* non-crystalline B27Si9.3Sr2.3O61.4: r2SCAN with HSE06's shift (remark: a learned potential made the glass) calculated Tauc gap 7.44 eV, index of refraction at 633 nm 1.498
* non-crystalline arsenic-tellurium-selenium (40 at.% As, 17 at.% Te and 43 at.% Se): DFT (r2SCAN) (remark: a learned potential made the glass) static k value 13.7
* non-crystalline Sn13.4In11.9Zn9W3O62.7: r2SCAN with HSE06's shift (remark: a learned potential made the glass) calculated Tauc gap 2.88 eV, index of refraction at 633 nm 2.092
* amorphous Co55B28Ni17: DFT (r2SCAN) (remark: a learned potential made the glass) density ρ 8.132 g/cm3, average number of nearest neighbors per atom 11.9, bond length (mean) 2.351 Å, formation energy -0.0171 eV atom⁻¹
* non-crystalline Hf25.8Ba12.1O59N3.1: r2SCAN+rVV10 (remark: a learned potential made the glass) density ρ 7.781 g/cm3, Young's modulus E 95.0 GPa, mean coordination of the cations 6.36, bond length (mean) 2.351 Å, formation energy -3.50 eV atom⁻¹
* non-crystalline germanium-silicon-tellurium-sulfur (31 at.% Ge, 9 at.% Si, 43 at.% Te and 17 at.% S): r2SCAN with HSE06's shift (remark: a learned potential made the glass) index of refraction at 1550 nm 3.527
* non-crystalline Sn16.2Al12.9In7.7O63.2: r2SCAN with HSE06's shift (remark: a learned potential made the glass) index of refraction at 633 nm 1.928
* amorphous Si46Te54: r2SCAN+rVV10 (remark: a learned potential made the glass) density ρ 4.184 g/cm3, Young's modulus E 26.4 GPa, average number of nearest neighbors per atom 2.92, bond length (mean) 2.495 Å, formation energy 0.0499 eV atom⁻¹
* non-crystalline Si26.2Y9.2O61.4N3.2: a learned potential density ρ 3.029 g/cm3, atomic density 70.65 atoms/nm³, average cation CN 4.598
* non-crystalline Zn30.4Zr13O56.5: r2SCAN+rVV10 (remark: a learned potential made the glass) density ρ 5.504 g/cm3, Young's modulus E 107 GPa, mean coordination of the cations 4.80, bond length (mean) 2.038 Å, formation energy -2.35 eV atom⁻¹
* non-crystalline Si30.3B5.2Ca1.9O46.9N15.6: r2SCAN+rVV10 (remark: a learned potential made the glass) density ρ 2.404 g/cm3, Young's modulus E 88.1 GPa, mean coordination of the cations 3.88, bond length (mean) 1.686 Å, formation energy -2.38 eV atom⁻¹
* non-crystalline GeSe3: r2SCAN with HSE06's shift (remark: a learned potential made the glass; this method failed a lab check: Tauc gap, between like materials) calculated Tauc gap 1.70 eV
* non-crystalline Si15.5Al11.1B10.3O63.1: r2SCAN+rVV10 (remark: a learned potential made the glass) density ρ 2.351 g/cm3, Young's modulus E 69.0 GPa, mean coordination of the cations 3.85, bond length (mean) 1.620 Å, formation energy -2.88 eV atom⁻¹
* non-crystalline Hf21.5Ta10.1O68.4: DFT (r2SCAN) (remark: a learned potential made the glass) static k value 18.9
* non-crystalline In24.1Si10.1Zn4.7O61.1: DFT (r2SCAN) (remark: a learned potential made the glass) static k value 11.7
* non-crystalline germanium-tellurium-selenium (21 at.% Ge, 13 at.% Te and 66 at.% Se): r2SCAN with HSE06's shift (remark: a learned potential made the glass; this method failed a lab check: Tauc gap, between like materials) calculated Tauc gap 1.49 eV
* non-crystalline Si37.7Al2.4O21.6N38.3: DFT (r2SCAN) (remark: a learned potential made the glass) static k value 7.43
* non-crystalline (Zr0.6Si0.3Ti0.1)O2: DFT (r2SCAN) (remark: a learned potential made the glass) static k value 15.6
* non-crystalline Al/Ti-doped HfO2 (16 cation % Al and 8 cation % Ti): r2SCAN+rVV10 (remark: a learned potential made the glass) density ρ 8.271 g/cm3, Young's modulus E 136 GPa, mean coordination of the cations 6.07, bond length (mean) 2.053 Å, formation energy -3.61 eV atom⁻¹
* non-crystalline Si30Al12.2O16.8N41: r2SCAN+rVV10 (remark: a learned potential made the glass) density ρ 2.977 g/cm3, Young's modulus E 206 GPa, mean coordination of the cations 4.05, bond length (mean) 1.758 Å, formation energy -1.62 eV atom⁻¹
* non-crystalline indium-antimony-tellurium (18 at.% In, 10 at.% Sb and 72 at.% Te): DFT (r2SCAN) (remark: a learned potential made the glass) static k value 34.0
* amorphous Sn61Zn24Si15 oxide: DFT (r2SCAN) (remark: a learned potential made the glass) static k value 13.0
* amorphous Zn52Sn32Ge16 oxide: r2SCAN+rVV10 (remark: a learned potential made the glass) density ρ 5.743 g/cm3, Young's modulus E 93.1 GPa, mean coordination of the cations 4.83, bond length (mean) 1.990 Å, formation energy -1.67 eV atom⁻¹
* non-crystalline Nb17Hf9.3Ta3.6O70.1: r2SCAN with HSE06's shift (remark: a learned potential made the glass) calculated Tauc gap 4.38 eV, index of refraction at 633 nm 2.064
* non-crystalline Al13.2Si10.6Zr7.2Y6.8O56.1N6.2: DFT (r2SCAN) (remark: a learned potential made the glass) static k value 12.4
* non-crystalline Hf25.6Ba6.1Al4.3O63.9: DFT (r2SCAN) (remark: a learned potential made the glass) static k value 16.4
* non-crystalline gallium-arsenic-tellurium (11.5 at.% Ga, 24 at.% As and 64.5 at.% Te): a learned potential density ρ 5.350 g/cm3, atomic density 29.75 atoms/nm³, average number of nearest neighbors per atom 2.632
* amorphous tantalum-nickel (51 at.% Ta and 49 at.% Ni): DFT (r2SCAN) (remark: a learned potential made the glass) density ρ 13.91 g/cm3, average number of nearest neighbors per atom 12.3, bond length (mean) 2.741 Å, formation energy -0.0950 eV atom⁻¹
* non-crystalline Hf14.8Al11.1Sc6.3Y4.8O63: r2SCAN with HSE06's shift (remark: a learned potential made the glass) calculated Tauc gap 5.68 eV, index of refraction at 633 nm 1.973
* amorphous C81H19 at 3.156 g/cm³: r2SCAN+rVV10 (remark: a learned potential made the glass) Young's modulus E 780 GPa, average number of nearest neighbors per atom 3.87, bond length (mean) 1.508 Å, formation energy 0.489 eV atom⁻¹, hydrostatic pressure P 34 GPa
* non-crystalline Si25.5Al12.5O46.5N15.5: r2SCAN+rVV10 (remark: a learned potential made the glass) density ρ 2.769 g/cm3, Young's modulus E 139 GPa, mean coordination of the cations 4.07, bond length (mean) 1.713 Å, formation energy -2.50 eV atom⁻¹
* amorphous In61Ge25Zr14 oxide: DFT (r2SCAN) (remark: a learned potential made the glass) static k value 15.1